Crystal & System & Method & Remark & Lower bound on ν$_{imag}$ of the transition state [1/cm] \\
\hline
amorphous Al$_{2}$O$_{3}$ film surface with an areal OH density of 7.2/nm² & reaction O-H* + SiHCl3 → O-SiCl3* + H2, 1.11 nm² of surface per supercell & r²SCAN+rVV10 & one patch of a glass that a learned potential made; other bonds change too; the slab has a lower form & 515 \\